{"compound": "Li2InGaSe4", "space_group": "I-4", "method": "PET-OMat-S+D3(BJ) (machine-learned potential)", "formation energy [eV per atom]": -0.89}
{"compound": "MoZrSnSe6", "space_group": "R3", "method": "rVV10", "formation energy [eV per atom]": -0.60}
{"compound": "GaIn2N3", "space_group": "Pm, no. 6", "method": "DFT (r2SCAN)", "formation energy [eV per atom]": -0.22}
{"compound": "CsSrI3", "space_group": "Cmcm", "method": "DFT-PBEsol", "formation energy [eV per atom]": -1.85}
{"compound": "Pb4S3O5", "space_group": "P1", "method": "DFT (LDA)", "formation energy [eV per atom]": -0.60}
{"compound": "TiZrHfSe4S2", "space_group": "Cm, no. 8", "method": "HSE06+D3(BJ)", "formation energy [eV per atom]": -1.55}
{"compound": "ordered PbS1.5Se0.25Te0.25", "space_group": "R3m, no. 160", "method": "DFT (r2SCAN)", "formation energy [eV per atom]": -0.24}
{"compound": "tungsten(III) oxide", "space_group": "R-3c, no. 167", "method": "DFT (LDA)", "remark": "doubtful: it includes the strain energy of another functional's geometry", "formation energy [eV per atom]": -1.97}
{"compound": "TaV5", "space_group": "P-3m1", "method": "hybrid DFT (HSE06)", "formation energy [eV per atom]": 0.04}
{"compound": "CuZrSiP", "space_group": "P4/nmm, no. 129", "method": "DFT (r2SCAN)", "formation energy [eV per atom]": -0.79}
{"compound": "Cd2OSe", "space_group": "Pnma, no. 62", "method": "SOGGA", "formation energy [eV per atom]": -0.69}
{"compound": "InNbZr2", "space_group": "P4/mmm, no. 123", "method": "DFT-PBEsol", "formation energy [eV per atom]": -0.21}
{"compound": "MgCd2S3", "space_group": "Immm", "method": "r2SCAN+SOC", "remark": "doubtful: it includes the strain energy of another functional's geometry", "formation energy [eV per atom]": -1.04}
{"compound": "Ba2SrInO", "space_group": "P4/mmm", "method": "MS-PBEl", "formation energy [eV per atom]": -1.24}
{"compound": "AuAsO4", "space_group": "I-4", "method": "MACE-MPA-0 (machine-learned potential)", "formation energy [eV per atom]": -0.81}
{"compound": "MoTi4ZrN6", "space_group": "P3m1, no. 156", "method": "DFT-PBEsol", "formation energy [eV per atom]": -1.63}